Relaxed structures from a DFT study of these cases:
- a 2-atom Sn cluster on β-Si3N4(10-10) with 4.5 NH2 and 4.5 NH per nm²
- a single Sn adatom on β-Si3N4(10-10) with 4.5 NH2 and 4.5 NH per nm²
- a 3-atom Sn cluster on β-Si3N4(10-10) with 4.5 NH2 and 4.5 NH per nm²
- a 4-atom Sn cluster on β-Si3N4(10-10) with 4.5 NH2 and 4.5 NH per nm²
- a 5-atom Sn cluster on β-Si3N4(10-10) with 4.5 NH2 and 4.5 NH per nm²
- a 6-atom Sn cluster on β-Si3N4(10-10) with 4.5 NH2 and 4.5 NH per nm²

They can include metastable forms and reference structures, such as a clean host or a free molecule. Learned potentials proposed many of the starting structures, and made any amorphous part.

A slab (H30N54Si36Sn4), relaxed in rev-vdW-DF2 with the first 48 atoms held:
124
Lattice="11.5584 0 0 -1.5723 11.451 0 0 0 27.6" pbc="T T F"
H 10.956 0.417 2
H 8.768 2.326 2
H 6.58 4.234 2
H 4.391 6.142 2
H 2.203 8.051 2
H 0.014 9.96 2
H 4.838 0.961 3.159
H 2.649 2.87 3.159
H 0.461 4.778 3.159
H 9.831 6.686 3.159
H 7.642 8.595 3.159
H 5.454 10.504 3.159
Si 10.872 0.317 3.477
Si 8.683 2.225 3.477
Si 6.495 4.134 3.477
Si 4.306 6.042 3.477
Si 2.118 7.951 3.477
Si -0.071 9.859 3.477
N 5.232 0.477 3.956
N 9.247 0.663 3.975
N 3.044 2.386 3.956
N 7.058 2.571 3.975
N 0.855 4.294 3.956
N 4.87 4.48 3.975
N 10.225 6.203 3.956
N 2.681 6.388 3.975
N 8.037 8.111 3.956
N 0.493 8.297 3.975
N 5.848 10.02 3.956
N 9.863 10.205 3.975
N 0.355 1.511 4.179
N 9.725 3.42 4.179
N 7.536 5.328 4.179
N 5.348 7.237 4.179
N 3.159 9.145 4.179
N 0.971 11.054 4.179
Si 1.998 1.186 4.629
Si -0.19 3.095 4.629
Si 9.18 5.004 4.629
Si 6.991 6.912 4.629
Si 4.803 8.82 4.629
Si 2.614 10.729 4.629
Si 6.138 1.516 4.997
Si 3.95 3.425 4.997
Si 1.761 5.333 4.997
Si -0.427 7.242 4.997
Si 8.943 9.15 4.997
Si 6.754 11.059 4.997
N 7.252 0.602 5.955
N 5.061 2.504 5.954
N 2.881 4.427 5.961
N 0.699 6.331 5.967
N 10.058 8.232 5.956
N 7.865 10.142 5.954
N 2.114 1.267 6.363
N -0.077 3.173 6.365
N 9.303 5.085 6.365
N 7.122 7 6.367
N 4.928 8.91 6.369
N 2.738 10.816 6.368
Si 3.245 0.365 7.328
Si 1.055 2.264 7.329
Si 10.43 4.174 7.332
Si 8.255 6.093 7.327
Si 6.066 8.007 7.324
Si 3.877 9.922 7.329
Si 7.397 0.753 7.687
Si 5.199 2.643 7.683
Si 3.01 4.554 7.697
Si 0.822 6.466 7.707
Si 10.194 8.385 7.688
Si 8.006 10.298 7.687
N 9.646 9.968 8.146
N 9.035 0.431 8.158
N 6.841 2.335 8.158
N 4.655 4.226 8.158
N 2.469 6.137 8.235
N 0.277 8.053 8.171
N 4.16 1.437 8.309
N 1.967 3.346 8.301
N -0.234 5.264 8.316
N 9.144 7.179 8.331
N 6.96 9.083 8.333
N 4.787 10.988 8.325
N 0.181 1.249 8.437
N 9.55 3.163 8.446
N 7.371 5.07 8.43
N 5.172 6.965 8.405
N 2.989 8.896 8.437
N 0.793 10.796 8.428
Si 10.106 1.575 8.92
Si 7.912 3.479 8.899
Si 5.727 5.384 8.855
Si 3.542 7.327 8.886
Si 1.342 9.217 8.887
Si -0.848 11.114 8.907
H 9.441 6.775 9.219
H 7.311 8.643 9.185
H 5.095 10.582 9.208
H 4.266 1.17 9.287
H 2.067 3.083 9.285
H -0.089 4.967 9.286
N 10.044 1.262 10.623
N 7.821 3.165 10.602
N 5.53 5.202 10.578
N 1.26 8.963 10.614
N -0.943 10.776 10.605
N 3.611 7.293 10.694
H 5.006 4.385 10.905
H 4.347 6.585 10.922
H 0.302 9.182 10.928
H 9.125 1.481 11.017
H 6.907 3.062 11.036
H 3.994 8.207 10.976
H 9.671 10.972 10.959
H 1.861 9.616 11.13
H 10.755 1.767 11.163
H 8.454 3.671 11.223
H 6.336 5.363 11.181
H -0.292 11.327 11.18
Sn 1.129 4.269 11.72
Sn 2.751 2.041 12.397
Sn 2.033 6.991 12.464
Sn 3.561 4.532 13.363

A slab (H30N54Si36Sn4), relaxed in PBEsol with the first 48 atoms held:
124
Lattice="11.5584 0 0 -1.5723 11.451 0 0 0 27.6" pbc="T T F"
H 10.956 0.417 2
H 8.768 2.326 2
H 6.58 4.234 2
H 4.391 6.142 2
H 2.203 8.051 2
H 0.014 9.96 2
H 4.838 0.961 3.159
H 2.649 2.87 3.159
H 0.461 4.778 3.159
H 9.831 6.686 3.159
H 7.642 8.595 3.159
H 5.454 10.504 3.159
Si 10.872 0.317 3.477
Si 8.683 2.225 3.477
Si 6.495 4.134 3.477
Si 4.306 6.042 3.477
Si 2.118 7.951 3.477
Si -0.071 9.859 3.477
N 5.232 0.477 3.956
N 9.247 0.663 3.975
N 3.044 2.386 3.956
N 7.058 2.571 3.975
N 0.855 4.294 3.956
N 4.87 4.48 3.975
N 10.225 6.203 3.956
N 2.681 6.388 3.975
N 8.037 8.111 3.956
N 0.493 8.297 3.975
N 5.848 10.02 3.956
N 9.863 10.205 3.975
N 0.355 1.511 4.179
N 9.725 3.42 4.179
N 7.536 5.328 4.179
N 5.348 7.237 4.179
N 3.159 9.145 4.179
N 0.971 11.054 4.179
Si 1.998 1.186 4.629
Si -0.19 3.095 4.629
Si 9.18 5.004 4.629
Si 6.991 6.912 4.629
Si 4.803 8.82 4.629
Si 2.614 10.729 4.629
Si 6.138 1.516 4.997
Si 3.95 3.425 4.997
Si 1.761 5.333 4.997
Si -0.427 7.242 4.997
Si 8.943 9.15 4.997
Si 6.754 11.059 4.997
N 2.88 4.419 5.943
N 0.69 6.336 5.949
N 7.253 0.601 5.954
N 5.066 2.511 5.956
N 10.066 8.24 5.957
N 7.869 10.139 5.954
N 2.127 1.281 6.363
N -0.058 3.19 6.365
N 9.307 5.096 6.365
N 7.115 7.003 6.366
N 4.922 8.9 6.361
N 2.737 10.812 6.364
Si 3.265 0.38 7.315
Si 1.066 2.281 7.324
Si 10.436 4.189 7.325
Si 8.248 6.098 7.327
Si 6.059 8.005 7.328
Si 3.886 9.917 7.32
Si 7.395 0.754 7.685
Si 5.213 2.658 7.685
Si 3.013 4.553 7.665
Si 0.821 6.47 7.676
Si 10.202 8.386 7.688
Si 8.007 10.292 7.684
N 2.465 6.134 8.114
N 9.036 0.425 8.151
N 6.85 2.34 8.16
N 4.65 4.238 8.16
N 0.296 8.06 8.181
N 9.654 9.969 8.15
N 4.143 1.468 8.32
N 1.972 3.351 8.342
N -0.198 5.249 8.326
N 9.182 7.159 8.304
N 6.968 9.081 8.301
N 4.765 11.006 8.303
N 0.184 1.25 8.412
N 9.555 3.156 8.411
N 7.359 5.078 8.425
N 5.167 6.986 8.439
N 3.003 8.882 8.422
N 0.801 10.807 8.409
Si 10.106 1.574 8.887
Si 7.925 3.493 8.897
Si 5.719 5.396 8.886
Si 3.514 7.285 8.862
Si 1.37 9.245 8.851
Si -0.842 11.123 8.879
H 2.456 2.807 9.063
H 0.222 4.747 9.112
H 4.372 1.094 9.248
H 9.364 6.832 9.251
H 6.92 8.948 9.314
H 4.864 10.748 9.295
N 3.158 7.015 10.546
N 10.036 1.279 10.593
N 7.873 3.226 10.608
N 5.632 5.092 10.595
N 1.368 9.197 10.635
N -0.887 10.834 10.592
H 2.769 6.099 10.766
H 1.776 8.283 10.929
H 9.105 1.511 10.967
H 6.973 3.559 10.985
H 4.692 4.949 10.961
H 0.398 9.374 10.969
H 9.726 11.017 10.959
H 10.735 1.788 11.139
H 8.621 3.708 11.112
H -0.236 11.44 11.111
H 6.106 5.775 11.193
H 3.788 7.339 11.292
Sn 2.58 10.885 11.694
Sn 5.25 9.706 11.884
Sn 3.264 9.26 13.994
Sn 5.83 8.182 14.141

A slab (H30N54Si36Sn4), relaxed in rev-vdW-DF2 with the first 48 atoms held:
124
Lattice="11.5584 0 0 -1.5723 11.451 0 0 0 27.6" pbc="T T F"
H 10.956 0.417 2
H 8.768 2.326 2
H 6.58 4.234 2
H 4.391 6.142 2
H 2.203 8.051 2
H 0.014 9.96 2
H 4.838 0.961 3.159
H 2.649 2.87 3.159
H 0.461 4.778 3.159
H 9.831 6.686 3.159
H 7.642 8.595 3.159
H 5.454 10.504 3.159
Si 10.872 0.317 3.477
Si 8.683 2.225 3.477
Si 6.495 4.134 3.477
Si 4.306 6.042 3.477
Si 2.118 7.951 3.477
Si -0.071 9.859 3.477
N 5.232 0.477 3.956
N 9.247 0.663 3.975
N 3.044 2.386 3.956
N 7.058 2.571 3.975
N 0.855 4.294 3.956
N 4.87 4.48 3.975
N 10.225 6.203 3.956
N 2.681 6.388 3.975
N 8.037 8.111 3.956
N 0.493 8.297 3.975
N 5.848 10.02 3.956
N 9.863 10.205 3.975
N 0.355 1.511 4.179
N 9.725 3.42 4.179
N 7.536 5.328 4.179
N 5.348 7.237 4.179
N 3.159 9.145 4.179
N 0.971 11.054 4.179
Si 1.998 1.186 4.629
Si -0.19 3.095 4.629
Si 9.18 5.004 4.629
Si 6.991 6.912 4.629
Si 4.803 8.82 4.629
Si 2.614 10.729 4.629
Si 6.138 1.516 4.997
Si 3.95 3.425 4.997
Si 1.761 5.333 4.997
Si -0.427 7.242 4.997
Si 8.943 9.15 4.997
Si 6.754 11.059 4.997
N 2.876 4.414 5.948
N 7.254 0.602 5.955
N 5.065 2.51 5.958
N 0.687 6.332 5.955
N 10.067 8.237 5.962
N 7.869 10.139 5.956
N 2.119 1.278 6.367
N -0.065 3.187 6.37
N 9.301 5.095 6.37
N 7.109 7.001 6.37
N 4.918 8.9 6.365
N 2.731 10.811 6.368
Si 3.263 0.385 7.324
Si 1.065 2.282 7.334
Si 10.435 4.19 7.335
Si 8.248 6.102 7.337
Si 6.061 8.01 7.336
Si 3.885 9.922 7.327
Si 7.402 0.765 7.688
Si 5.219 2.667 7.689
Si 3.02 4.561 7.672
Si 0.831 6.481 7.683
Si 10.209 8.394 7.695
Si 8.012 10.301 7.687
N 2.478 6.149 8.115
N 9.045 0.439 8.153
N 6.86 2.354 8.163
N 4.66 4.251 8.163
N 0.305 8.073 8.194
N 9.662 9.98 8.152
N 4.157 1.47 8.316
N 1.974 3.362 8.335
N -0.203 5.268 8.317
N 9.176 7.176 8.307
N 6.971 9.09 8.306
N 4.776 11.012 8.301
N 0.193 1.265 8.449
N 9.565 3.173 8.449
N 0.808 10.823 8.439
N 7.367 5.094 8.457
N 5.177 7 8.462
N 3.012 8.896 8.45
Si 10.109 1.583 8.913
Si 7.927 3.503 8.922
Si 5.723 5.406 8.908
Si 3.522 7.295 8.878
Si 1.377 9.257 8.879
Si -0.84 11.129 8.9
H 2.337 2.9 9.17
H 0.055 4.882 9.225
H 4.315 1.158 9.277
H 9.239 6.944 9.296
H 6.898 8.982 9.318
H 4.839 10.79 9.299
N 10.021 1.26 10.615
N 7.861 3.212 10.632
N 5.616 5.087 10.615
N 3.176 7.005 10.562
N -0.915 10.805 10.611
N 1.389 9.216 10.669
H 2.771 6.096 10.783
H 9.089 1.445 10.998
H 6.96 3.505 11.025
H 4.679 4.94 10.982
H 1.8 8.316 10.977
H 0.43 9.365 11.023
H 9.686 10.917 10.961
H 10.711 1.746 11.191
H 8.605 3.669 11.163
H 6.106 5.739 11.232
H -0.316 11.425 11.17
H 3.818 7.305 11.302
Sn 2.605 10.943 11.759
Sn 5.328 9.795 11.894
Sn 3.338 9.229 14.021
Sn 5.946 8.164 14.101

A slab (H30N54Si36Sn5), relaxed in r2SCAN+rVV10 with the first 48 atoms held:
125
Lattice="11.5584 0 0 -1.5723 11.451 0 0 0 27.6" pbc="T T F"
H 10.956 0.417 2
H 8.768 2.326 2
H 6.58 4.234 2
H 4.391 6.142 2
H 2.203 8.051 2
H 0.014 9.96 2
H 4.838 0.961 3.159
H 2.649 2.87 3.159
H 0.461 4.778 3.159
H 9.831 6.686 3.159
H 7.642 8.595 3.159
H 5.454 10.504 3.159
Si 10.872 0.317 3.477
Si 8.683 2.225 3.477
Si 6.495 4.134 3.477
Si 4.306 6.042 3.477
Si 2.118 7.951 3.477
Si -0.071 9.859 3.477
N 5.232 0.477 3.956
N 9.247 0.663 3.975
N 3.044 2.386 3.956
N 7.058 2.571 3.975
N 0.855 4.294 3.956
N 4.87 4.48 3.975
N 10.225 6.203 3.956
N 2.681 6.388 3.975
N 8.037 8.111 3.956
N 0.493 8.297 3.975
N 5.848 10.02 3.956
N 9.863 10.205 3.975
N 0.355 1.511 4.179
N 9.725 3.42 4.179
N 7.536 5.328 4.179
N 5.348 7.237 4.179
N 3.159 9.145 4.179
N 0.971 11.054 4.179
Si 1.998 1.186 4.629
Si -0.19 3.095 4.629
Si 9.18 5.004 4.629
Si 6.991 6.912 4.629
Si 4.803 8.82 4.629
Si 2.614 10.729 4.629
Si 6.138 1.516 4.997
Si 3.95 3.425 4.997
Si 1.761 5.333 4.997
Si -0.427 7.242 4.997
Si 8.943 9.15 4.997
Si 6.754 11.059 4.997
N 7.251 0.598 5.947
N 5.071 2.511 5.948
N 10.055 8.233 5.945
N 7.866 10.14 5.943
N 2.883 4.424 5.953
N 0.693 6.328 5.953
N 2.099 1.259 6.353
N -0.074 3.174 6.356
N 9.308 5.091 6.358
N 7.118 7.003 6.357
N 4.929 8.92 6.357
N 2.721 10.811 6.351
Si 3.23 0.349 7.307
Si 1.048 2.257 7.313
Si 10.434 4.177 7.311
Si 8.253 6.098 7.304
Si 6.063 8.015 7.304
Si 3.858 9.912 7.307
Si 7.381 0.734 7.67
Si 5.189 2.628 7.673
Si 2.994 4.549 7.68
Si 0.815 6.468 7.682
Si 10.188 8.383 7.671
Si 8.005 10.288 7.666
N 9.022 0.418 8.125
N 0.265 8.049 8.138
N 9.64 9.965 8.131
N 6.83 2.312 8.165
N 4.641 4.213 8.165
N 2.456 6.13 8.186
N 4.139 1.432 8.264
N 1.951 3.345 8.28
N -0.228 5.257 8.303
N 9.149 7.167 8.3
N 6.973 9.074 8.287
N 4.768 10.982 8.277
N 0.167 1.244 8.411
N 9.544 3.151 8.394
N 7.35 5.049 8.365
N 5.162 6.969 8.37
N 2.969 8.882 8.381
N 0.782 10.781 8.399
Si 7.91 3.474 8.843
Si 5.72 5.397 8.782
Si 10.088 1.561 8.857
Si 3.527 7.316 8.851
Si 1.334 9.202 8.868
Si -0.849 11.108 8.88
H 0.037 4.876 9.201
H 9.445 6.771 9.181
H 7.173 8.75 9.222
H 4.07 1.322 9.269
H 2.055 3.091 9.257
H 4.621 10.936 9.276
N 9.988 1.241 10.546
N 7.785 3.377 10.566
N 5.644 5.263 10.581
N 3.569 7.13 10.581
N 1.275 8.882 10.56
N -0.903 10.795 10.57
H 5.129 6.076 10.941
H 0.347 9.052 10.937
H 9.075 1.138 10.961
H 7.211 2.648 10.972
H 6.577 5.14 10.972
H 2.635 7.097 10.977
H 4.016 7.931 11.021
H 9.762 11.027 10.986
H 8.638 3.475 11.095
H 1.925 9.425 11.118
H -0.17 11.238 11.117
H 10.61 1.739 11.171
Sn 4.471 3.636 11.632
Sn 4.704 0.846 12.008
Sn 1.87 2.724 12.145
Sn 2.763 0.84 14.07
Sn 4.348 3.178 14.402

A slab (H30N54Si36Sn5), relaxed in r2SCAN+rVV10 with the first 48 atoms held:
125
Lattice="11.5584 0 0 -1.5723 11.451 0 0 0 27.6" pbc="T T F"
H 10.956 0.417 2
H 8.768 2.326 2
H 6.58 4.234 2
H 4.391 6.142 2
H 2.203 8.051 2
H 0.014 9.96 2
H 4.838 0.961 3.159
H 2.649 2.87 3.159
H 0.461 4.778 3.159
H 9.831 6.686 3.159
H 7.642 8.595 3.159
H 5.454 10.504 3.159
Si 10.872 0.317 3.477
Si 8.683 2.225 3.477
Si 6.495 4.134 3.477
Si 4.306 6.042 3.477
Si 2.118 7.951 3.477
Si -0.071 9.859 3.477
N 5.232 0.477 3.956
N 9.247 0.663 3.975
N 3.044 2.386 3.956
N 7.058 2.571 3.975
N 0.855 4.294 3.956
N 4.87 4.48 3.975
N 10.225 6.203 3.956
N 2.681 6.388 3.975
N 8.037 8.111 3.956
N 0.493 8.297 3.975
N 5.848 10.02 3.956
N 9.863 10.205 3.975
N 0.355 1.511 4.179
N 9.725 3.42 4.179
N 7.536 5.328 4.179
N 5.348 7.237 4.179
N 3.159 9.145 4.179
N 0.971 11.054 4.179
Si 1.998 1.186 4.629
Si -0.19 3.095 4.629
Si 9.18 5.004 4.629
Si 6.991 6.912 4.629
Si 4.803 8.82 4.629
Si 2.614 10.729 4.629
Si 6.138 1.516 4.997
Si 3.95 3.425 4.997
Si 1.761 5.333 4.997
Si -0.427 7.242 4.997
Si 8.943 9.15 4.997
Si 6.754 11.059 4.997
N 2.874 4.416 5.946
N 0.685 6.324 5.943
N 10.055 8.231 5.945
N 7.875 10.147 5.949
N 7.261 0.606 5.952
N 5.067 2.509 5.951
N 2.128 1.274 6.357
N -0.064 3.186 6.358
N 9.306 5.101 6.358
N 7.101 6.994 6.353
N 4.906 8.893 6.353
N 2.73 10.808 6.356
Si 3.255 0.361 7.312
Si 1.073 2.28 7.302
Si 10.441 4.2 7.306
Si 8.234 6.092 7.309
Si 6.037 7.984 7.308
Si 3.854 9.891 7.312
Si 7.372 0.732 7.679
Si 5.192 2.652 7.679
Si 3.008 4.566 7.672
Si 0.825 6.472 7.666
Si 10.185 8.367 7.667
Si 7.994 10.265 7.673
N 4.644 4.232 8.143
N 2.459 6.147 8.137
N 0.268 8.053 8.122
N 9.021 0.401 8.173
N 6.833 2.314 8.169
N 9.635 9.945 8.156
N 4.15 1.441 8.301
N 1.966 3.351 8.3
N -0.208 5.258 8.292
N 9.146 7.164 8.276
N 6.946 9.068 8.265
N 4.76 10.977 8.276
N 0.168 1.228 8.356
N 9.542 3.159 8.378
N 7.35 5.062 8.388
N 5.16 6.965 8.398
N 2.971 8.879 8.41
N 0.792 10.785 8.398
Si 10.1 1.59 8.784
Si -0.844 11.106 8.834
Si 7.901 3.489 8.852
Si 5.714 5.387 8.873
Si 3.529 7.293 8.881
Si 1.334 9.194 8.857
H 4.397 1.075 9.212
H 2.261 2.954 9.182
H 0.045 4.894 9.199
H 9.07 7.054 9.277
H 6.898 8.941 9.27
H 4.854 10.732 9.255
N 1.22 8.868 10.543
N 10.088 1.459 10.586
N 7.904 3.244 10.569
N 5.661 5.084 10.567
N 3.478 6.989 10.573
N -0.985 10.999 10.56
H 10.998 1.096 10.896
H 6.962 3.25 10.947
H 0.306 8.742 10.948
H 9.848 2.348 11.01
H 4.744 5.289 10.952
H 2.573 7.195 10.978
H 9.965 10.29 10.951
H 8.396 3.984 11.064
H 6.339 5.609 11.109
H 4.183 7.478 11.117
H -0.132 11.054 11.097
H 1.831 9.363 11.181
Sn 8.629 0.089 11.644
Sn 7.218 8.754 12.071
Sn 4.422 10.689 12.115
Sn 5.225 8.813 14.082
Sn 6.852 11.125 14.417

A slab (H30N54Si36Sn5), relaxed in r2SCAN+rVV10 with the first 48 atoms held:
125
Lattice="11.5584 0 0 -1.5723 11.451 0 0 0 27.6" pbc="T T F"
H 10.956 0.417 2
H 8.768 2.326 2
H 6.58 4.234 2
H 4.391 6.142 2
H 2.203 8.051 2
H 0.014 9.96 2
H 4.838 0.961 3.159
H 2.649 2.87 3.159
H 0.461 4.778 3.159
H 9.831 6.686 3.159
H 7.642 8.595 3.159
H 5.454 10.504 3.159
Si 10.872 0.317 3.477
Si 8.683 2.225 3.477
Si 6.495 4.134 3.477
Si 4.306 6.042 3.477
Si 2.118 7.951 3.477
Si -0.071 9.859 3.477
N 5.232 0.477 3.956
N 9.247 0.663 3.975
N 3.044 2.386 3.956
N 7.058 2.571 3.975
N 0.855 4.294 3.956
N 4.87 4.48 3.975
N 10.225 6.203 3.956
N 2.681 6.388 3.975
N 8.037 8.111 3.956
N 0.493 8.297 3.975
N 5.848 10.02 3.956
N 9.863 10.205 3.975
N 0.355 1.511 4.179
N 9.725 3.42 4.179
N 7.536 5.328 4.179
N 5.348 7.237 4.179
N 3.159 9.145 4.179
N 0.971 11.054 4.179
Si 1.998 1.186 4.629
Si -0.19 3.095 4.629
Si 9.18 5.004 4.629
Si 6.991 6.912 4.629
Si 4.803 8.82 4.629
Si 2.614 10.729 4.629
Si 6.138 1.516 4.997
Si 3.95 3.425 4.997
Si 1.761 5.333 4.997
Si -0.427 7.242 4.997
Si 8.943 9.15 4.997
Si 6.754 11.059 4.997
N 7.259 0.6 5.95
N 5.068 2.505 5.947
N 2.873 4.41 5.94
N 0.687 6.325 5.945
N 10.063 8.238 5.95
N 7.873 10.143 5.942
N 2.09 1.263 6.358
N -0.092 3.173 6.359
N 9.29 5.095 6.359
N 7.113 7.019 6.358
N 4.926 8.931 6.358
N 2.718 10.819 6.358
Si 3.245 0.379 7.31
Si 1.055 2.285 7.309
Si 10.428 4.197 7.311
Si 8.24 6.11 7.314
Si 6.05 8.015 7.314
Si 3.866 9.925 7.313
Si 7.391 0.755 7.675
Si 5.2 2.657 7.673
Si 3.011 4.557 7.662
Si 0.829 6.468 7.67
Si 10.205 8.378 7.675
Si 8.012 10.292 7.658
N 9.047 0.428 8.13
N 4.651 4.24 8.131
N 2.471 6.14 8.12
N 9.657 9.973 8.132
N 6.847 2.338 8.154
N 0.291 8.054 8.154
N 4.161 1.448 8.272
N 1.967 3.354 8.267
N -0.22 5.268 8.28
N 9.159 7.177 8.296
N 6.978 9.088 8.274
N 4.78 10.999 8.284
N 0.166 1.271 8.428
N 9.539 3.183 8.418
N 7.341 5.095 8.396
N 5.158 6.997 8.403
N 2.979 8.9 8.398
N 0.784 10.817 8.419
Si 10.089 1.61 8.838
Si -0.851 11.149 8.839
Si 7.893 3.521 8.862
Si 5.697 5.409 8.857
Si 3.508 7.312 8.854
Si 1.342 9.235 8.861
H -0.095 4.983 9.247
H 9.374 6.827 9.22
H 3.987 1.41 9.272
H 1.976 3.179 9.266
H 7.008 8.885 9.262
H 4.536 11.034 9.264
N 5.588 5.099 10.541
N 3.219 7.11 10.532
N 9.877 1.457 10.602
N 7.855 3.281 10.578
N 1.125 9.156 10.58
N -0.965 10.902 10.601
H 8.947 1.913 10.768
H -0.37 10.052 10.763
H 9.764 0.492 10.893
H 4.697 4.809 10.922
H 2.928 6.198 10.862
H 9.659 10.638 10.893
H 6.923 3.392 10.964
H 1.362 8.245 10.96
H 8.468 3.917 11.086
H 1.684 9.842 11.083
H 6.071 5.695 11.198
H 3.805 7.561 11.22
Sn 2.139 3.525 12.03
Sn 4.154 1.612 12.083
Sn -0.028 5.264 12.11
Sn 1.504 0.571 12.54
Sn 10.861 2.495 12.543

A slab (H30N54Si36Sn5), relaxed in r2SCAN+rVV10 with the first 48 atoms held:
125
Lattice="11.5584 0 0 -1.5723 11.451 0 0 0 27.6" pbc="T T F"
H 10.956 0.417 2
H 8.768 2.326 2
H 6.58 4.234 2
H 4.391 6.142 2
H 2.203 8.051 2
H 0.014 9.96 2
H 4.838 0.961 3.159
H 2.649 2.87 3.159
H 0.461 4.778 3.159
H 9.831 6.686 3.159
H 7.642 8.595 3.159
H 5.454 10.504 3.159
Si 10.872 0.317 3.477
Si 8.683 2.225 3.477
Si 6.495 4.134 3.477
Si 4.306 6.042 3.477
Si 2.118 7.951 3.477
Si -0.071 9.859 3.477
N 5.232 0.477 3.956
N 9.247 0.663 3.975
N 3.044 2.386 3.956
N 7.058 2.571 3.975
N 0.855 4.294 3.956
N 4.87 4.48 3.975
N 10.225 6.203 3.956
N 2.681 6.388 3.975
N 8.037 8.111 3.956
N 0.493 8.297 3.975
N 5.848 10.02 3.956
N 9.863 10.205 3.975
N 0.355 1.511 4.179
N 9.725 3.42 4.179
N 7.536 5.328 4.179
N 5.348 7.237 4.179
N 3.159 9.145 4.179
N 0.971 11.054 4.179
Si 1.998 1.186 4.629
Si -0.19 3.095 4.629
Si 9.18 5.004 4.629
Si 6.991 6.912 4.629
Si 4.803 8.82 4.629
Si 2.614 10.729 4.629
Si 6.138 1.516 4.997
Si 3.95 3.425 4.997
Si 1.761 5.333 4.997
Si -0.427 7.242 4.997
Si 8.943 9.15 4.997
Si 6.754 11.059 4.997
N 7.26 0.595 5.946
N 5.069 2.506 5.944
N 2.882 4.415 5.948
N 0.691 6.324 5.947
N 10.061 8.235 5.95
N 7.875 10.144 5.945
N 2.083 1.267 6.359
N -0.101 3.177 6.358
N 9.289 5.104 6.354
N 7.103 7.023 6.355
N 4.913 8.933 6.358
N 2.711 10.828 6.359
Si 3.238 0.384 7.311
Si 1.051 2.295 7.307
Si 10.418 4.202 7.309
Si 8.232 6.111 7.306
Si 6.04 8.017 7.313
Si 3.856 9.928 7.312
Si 7.39 0.74 7.667
Si 5.198 2.661 7.669
Si 3.03 4.561 7.676
Si 0.83 6.462 7.672
Si 10.199 8.375 7.674
Si 8.011 10.288 7.663
N 9.045 0.424 8.142
N 6.844 2.317 8.127
N 2.472 6.139 8.145
N 0.285 8.049 8.144
N 9.658 9.972 8.138
N 4.673 4.242 8.159
N 4.162 1.447 8.275
N 1.98 3.352 8.264
N -0.214 5.258 8.274
N 9.155 7.174 8.281
N 6.972 9.086 8.273
N 4.78 10.989 8.29
N 0.155 1.284 8.423
N 9.518 3.192 8.414
N 7.334 5.081 8.366
N 5.138 7.008 8.397
N 2.96 8.916 8.402
N 0.775 10.824 8.425
Si 10.078 1.623 8.838
Si 7.862 3.516 8.827
Si -0.861 11.163 8.838
Si 5.714 5.446 8.894
Si 3.497 7.333 8.859
Si 1.32 9.234 8.855
H 3.855 1.533 9.239
H 4.432 11.125 9.229
H 1.867 3.275 9.269
H -0.176 5.041 9.265
H 9.177 6.968 9.27
H 6.842 9.005 9.271
N 7.679 3.269 10.536
N 9.867 1.53 10.606
N 5.682 5.459 10.608
N 3.305 7.167 10.554
N 1.047 9.115 10.564
N -0.988 10.951 10.604
H 8.982 2.067 10.763
H 6.835 2.799 10.841
H -0.439 10.077 10.769
H 9.665 0.589 10.931
H 1.048 8.177 10.947
H 9.621 10.746 10.899
H 4.962 6.085 10.956
H 2.751 6.423 10.96
H 7.869 4.053 11.148
H 5.607 4.583 11.104
H 3.451 7.927 11.197
H 1.623 9.71 11.153
Sn 4.175 1.584 12.016
Sn 2.204 3.534 11.991
Sn 0.058 5.29 12.061
Sn 1.517 0.593 12.539
Sn 10.89 2.546 12.559
